Calculated properties

Formula  System  Method  Remark  Electromechanical coupling coefficient k_t² [%]
wurtzite ZnO with 25% Ca on the cation sublattice  (0001) film at +2% biaxial strain, one quasi-random Zn36Ca12O48 cell  DFT-r2SCAN  not checked against measurements  22.3